{"compound": "unsupported 8-cation-layer HfO2 (110) slab cleaved from the monoclinic P21/c phase", "system": "at -1.5% biaxial strain, bare", "method": "HSE06 on r2SCAN+rVV10 geometries", "remark": "not checked against measurements", "specific surface energy (mean of both faces, relative to the equally strained crystal) [J/m²]": 1.57, "E − E_bulk(monoclinic P21/c, unstrained) [meV per cation]": 474.9, "energy of the corresponding bulk at the same strain with respect to unstrained monoclinic (P21/c) bulk [meV per cation]": 25.3, "absolute vacuum-level difference between the two surfaces [eV]": 0.00}
{"compound": "wurtzite ZnO (11-20) slab model (space group P63mc, 10 cation layers, no substrate)", "system": "with 1 × (O added as a peroxide) on each face per 29 Å² cell", "method": "one-shot HSE06 on r2SCAN+rVV10 orbitals and geometries", "remark": "not checked against measurements", "specific surface energy (mean of both faces, relative to the crystal and free O2 at 0 K) [J/m²]": 1.62, "E − E(bulk P63mc wurtzite + free O2) at 0 K [meV per cation]": 294.3, "chemisorption energy per O from O2 as a peroxo species on the bare film (negative when favoured) [eV]": 1.055, "shift in bulk-based ionization potential from the bare-slab value (averaged over both surfaces) [eV]": 0.44}
{"compound": "freestanding (010)-oriented Hf0.5Zr0.5O2 thin film 6 cation layers thick, cut from the ferroelectric orthorhombic Pca2_1 phase", "system": "polar axis c, Hf and Zr in alternate planes, with 1 HF taken up on each face per 27 Å² cell", "method": "r2SCAN on r2SCAN+rVV10 geometries", "remark": "not checked against measurements", "specific surface energy (mean of both faces, relative to the crystal and free HF at 0 K) [J/m²]": 0.52, "formation energy relative to monoclinic P21/c bulk and gas-phase HF at 0 K [meV per cation]": 197.6, "relative energy of the parent bulk polymorph, referenced to bulk monoclinic P21/c [meV per cation]": 54.6, "adsorption energy per HF relative to the bare film (negative if favorable) [eV]": -2.394}
{"compound": "freestanding corundum-type Al2O3 (α phase, R-3c) nanosheet with (10-10) faces and a thickness of 12 cation layers", "system": "indexed on a 4.8 × 4.8 × 13.0 Å cell, with 2 H2O taken up on each face per 62 Å² cell", "method": "PBEsol on r2SCAN+rVV10 geometries", "remark": "the same calculation in r2SCAN+rVV10 missed its lab check", "specific surface energy (mean of both faces, relative to the crystal and free H2O at 0 K) [J/m²]": 1.22, "adsorption energy per H2O relative to the bare film (negative if favorable) [eV]": -2.076}
{"compound": "Al3Sc", "system": "(1 3 2) surface plane, L12 structure, unreconstructed, vicinal to (111), lowest-energy edge termination in PBEsol at midway chemical potentials, whose least coordinated atom is Sc with 6 neighbours, with 0.33 more Sc atoms per period than the crystal and its terraces would have", "method": "RPBE on rescaled PBEsol geometries", "remark": "not checked against measurements", "specific surface energy (chemical potentials midway between the pure elements' limits) [J/m²]": 1.35}
{"compound": "a free-standing (100) film of 6 cation layers cut from antipolar orthorhombic (Pbca) ZrO2", "system": "indexed on a 10.1 × 5.3 × 5.1 Å cell, with 2 NH3 taken up on each face per 27 Å² cell", "method": "r2SCAN on r2SCAN+rVV10 geometries", "remark": "not checked against measurements", "specific surface energy (mean of both faces, relative to the crystal and free NH3 at 0 K) [J/m²]": 0.48, "formation energy relative to monoclinic P21/c bulk and gas-phase NH3 at 0 K [meV per cation]": 174.8, "relative energy of the parent bulk polymorph, referenced to bulk monoclinic P21/c [meV per cation]": 39.8, "adsorption energy per NH3 relative to the bare film (negative if favorable) [eV]": -1.164}
{"compound": "a free-standing (10-10) film of 6 cation layers cut from wurtzite (P63mc) GaN", "system": "2×1 cell, with 2 HF taken up on each face per 33 Å² cell", "method": "one-shot HSE06 on r2SCAN+rVV10 orbitals and geometries", "remark": "not checked against measurements", "specific surface energy (mean of both faces, relative to the crystal and free HF at 0 K) [J/m²]": -0.74, "E − E(bulk P63mc wurtzite + free HF) at 0 K [meV per cation]": -127.1, "adsorption energy per HF relative to the bare film (negative if favorable) [eV]": -2.610}
{"compound": "freestanding anatase (I41/amd) TiO2 (112) slab with 6 cation layers", "system": "with 1 × (O replaced by NH) on each face per 29 Å² cell", "method": "HSE06 on r2SCAN+rVV10 geometries", "remark": "not checked against measurements", "specific surface energy (mean of both faces, relative to the crystal and free NH3 and H2O at 0 K) [J/m²]": 1.44, "reaction energy relative to the bare film per O replaced by NH, with NH3 consumed and H2O released (negative if favorable) [eV]": 1.041}
{"compound": "HfSi", "space_group": "Pnma, orthorhombic", "system": "(2 0 1) surface plane, outer planes as cut: HfSi/Hf/Hf/HfSi at depths of 0.0/0.6/0.7/1.3 Å, axes: 6.9 × 3.8 × 5.2 Å", "method": "rev-vdW-DF2", "remark": "not checked against measurements", "specific surface energy (at mid-range chemical potentials) [J/m²]": 2.75, "specific surface energy (Si-poor limit) [J/m²]": 2.62, "specific surface energy (Si-rich limit) [J/m²]": 2.89}
{"compound": "TiSi2", "space_group": "Fddd, orthorhombic", "system": "(1 1 3) surface plane, outer planes as cut: Si/Ti/Ti/Si at depths of 0.0/0.2/0.8/1.0 Å, axes: 4.8 × 8.3 × 8.5 Å", "method": "RPBE//rev-vdW-DF2", "remark": "not checked against measurements; the surface reconstructs far from this termination", "specific surface energy (at mid-range chemical potentials) [J/m²]": 2.08}
{"compound": "TiSi", "space_group": "Pnma, orthorhombic", "system": "(1 0 1) surface plane, outer planes as cut: TiSi/Si/Si/Si at depths of 0.0/0.4/1.2/1.5 Å, axes: 6.5 × 3.6 × 5.0 Å", "method": "RPBE//rev-vdW-DF2", "remark": "not checked against measurements", "specific surface energy (at mid-range chemical potentials) [J/m²]": 1.57}
{"compound": "NiSi", "space_group": "Pnma, orthorhombic", "system": "(1 1 1) surface plane, outer planes as cut: Si/Ni/Si2/Ni at depths of 0.0/0.2/0.4/0.6 Å, axes: 5.2 × 3.4 × 5.6 Å", "method": "r2SCAN+rVV10//rev-vdW-DF2", "remark": "not checked against measurements", "specific surface energy (at mid-range chemical potentials) [J/m²]": 2.00}
{"compound": "Ru", "space_group": "P63/mmc, hexagonal", "system": "(01-14) surface plane, unreconstructed, vicinal to (0001)", "method": "LDA on rescaled PBEsol geometries", "remark": "not checked against measurements", "specific surface energy [J/m²]": 3.68}
{"compound": "a free-standing (11-20) film of 16 cation layers cut from wurtzite (P63mc) AlN", "system": "bare", "method": "LDA on r2SCAN+rVV10 geometries", "remark": "not checked against measurements", "specific surface energy (mean of both faces) [J/m²]": 2.58, "total energy with respect to the bulk wurtzite structure (space group P63mc) [meV per cation]": 268.6, "absolute vacuum-level difference between the two surfaces [eV]": 0.00}
{"compound": "free-standing (01-11) film of 8 cation layers cut from hexagonal (P-3m1) La2O3", "system": "indexed on a 3.9 × 3.9 × 6.1 Å cell, bare", "method": "r2SCAN on r2SCAN+rVV10 geometries", "remark": "not checked against measurements", "specific surface energy (mean of both faces) [J/m²]": 0.75, "energy relative to the bulk hexagonal (P-3m1) phase [meV per cation]": 160.1, "absolute vacuum-level difference between the two surfaces [eV]": 0.00}
{"compound": "CoSi", "space_group": "P213, cubic", "system": "(1 1 0) surface plane, outer planes as cut: CoSi/Si/Si/CoSi at depths of 0.0/0.6/1.0/1.6 Å", "method": "RPBE//rev-vdW-DF2", "remark": "not checked against measurements", "specific surface energy (at mid-range chemical potentials) [J/m²]": 2.10}
{"compound": "NbSi2", "space_group": "P6422, hexagonal", "system": "(10-11) surface plane, outer planes as cut: NbSi/Si/Si2/Si at depths of 0.0/0.5/1.2/1.8 Å", "method": "r2SCAN+rVV10//rev-vdW-DF2", "remark": "not checked against measurements", "specific surface energy (at mid-range chemical potentials) [J/m²]": 2.56}
{"compound": "ZrAl3", "space_group": "I4/mmm, tetragonal", "system": "(1 1 2) surface plane, outer planes as cut: AlZr/Al2/AlZr/Al2 at depths of 0.0/0.7/1.3/2.0 Å, axes: 4.0 × 4.0 × 17.3 Å", "method": "optB88-vdW//rev-vdW-DF2", "remark": "not checked against measurements", "specific surface energy (at mid-range chemical potentials) [J/m²]": 1.74}
{"compound": "TiN", "space_group": "Fm-3m, cubic", "system": "(3 0 1) surface plane, unreconstructed, vicinal to (100)", "method": "r2SCAN+rVV10 on rescaled PBEsol geometries", "remark": "not checked against measurements", "specific surface energy [J/m²]": 2.34}
{"compound": "ScSi", "space_group": "Cmcm", "system": "(130) surface, outer planes as cut: Si/Sc/Sc/Si at depths of 0.0/0.4/0.8/1.2 Å, axes: 4.0 × 9.9 × 3.7 Å", "method": "RPBE//rev-vdW-DF2", "remark": "not checked against measurements", "specific surface energy [J/m²]": 1.50}
{"compound": "WSi2", "system": "(2 1 -3) facet, C11b structure, unreconstructed, vicinal to (110)", "method": "r2SCAN+rVV10 on rescaled PBEsol geometries", "remark": "not checked against measurements", "specific surface energy [J/m²]": 2.95}
{"compound": "Mo", "space_group": "Im-3m", "system": "(901) surface, unreconstructed, vicinal to (100)", "method": "RPBE on rescaled PBEsol geometries", "remark": "not checked against measurements", "specific surface energy [J/m²]": 3.02, "expt.": "Mo (Im-3m): mean surface energy 2.6 J/m²"}
{"compound": "Mo5Si3", "space_group": "I4/mcm, tetragonal", "system": "(1 1 0) surface plane, outer planes as cut: Si2/Mo2/Si/Mo2 at depths of 0.0/1.0/1.1/2.1 Å, axes: 9.7 × 9.7 × 4.9 Å", "method": "r2SCAN+rVV10//rev-vdW-DF2", "remark": "not checked against measurements", "specific surface energy (at mid-range chemical potentials) [J/m²]": 2.44}